Simulation summary

When orthorhombic KNaTaNbO6 in Pmm2, #25 is calculated with DFT-PBE (remark: doubtful: the cell and its end members may not have kept one structure), the energy relative to the composition-weighted average of K2TaNbO6 and Na2TaNbO6 in their P4mm forms is 2.126 meV atom⁻¹.